Computed values

## monoclinic hafnium dioxide, hydrogen-carbon pair (H_i–C_O), net charge -1, at the O lattice position having 4 Hf atoms 2.14 to 2.25 Å away
r²SCAN results
Q_Hf (Bader, single atom at r = 2.7 Å from the defect centre): 2.57 e
O Bader charge (mean of 2 atoms, 3.0 Å from defect centre): -1.29 e
O Bader charge averaged over 2 atoms of the type with the lower signed value among 2 types 3.1 Å from the defect center: -1.33 e
net Bader charge of one oxygen atom located 3.1 Å from the center of the defect, for the higher-valued of 2 kinds of site there: -1.29 e
Q_O (Bader, single atom at r = 3.2 Å from the defect centre): -1.35 e
Q_O (Bader, single atom at r = 4.2 Å from the defect centre): -1.30 e